Simulation summary

monoclinic ZrO₂ (No. 14), Ca_Zr–Ta_Zr complex, charge -2, spin 1/2, about C1 symmetry, nucleus: Zr with 7 O at 2.07 to 2.27 Å, 3.46 Å from the atom with the most spin | r²SCAN on HSE06 geometries (remark: hardly checked against measurements for such a metal; the isotropic part is numerically unsure by about 3 MHz; the isotropic part lacks core polarization; in a test radical the isotropic part was over 25% off the all-electron value) | isotropic ⁹¹Zr hyperfine coupling a -4.21 MHz